Calculations on AuAg₂Te₂ (No. 12) (biaxially strained by +2.4% in the (010) plane) with WC yield a reflectance at 589 nm of 51.84 %, a refractive index at 589 nm of 2.892, an extinction coefficient at 589 nm of 2.978, a refractive index at 193 nm of 1.219 and an extinction coefficient at 193 nm of 1.753.